First-principles data

GAM run on C₂Cl₃N (P2₁/c, #14), at 1.5 GPa finished: calculated direct band gap = 4.300 eV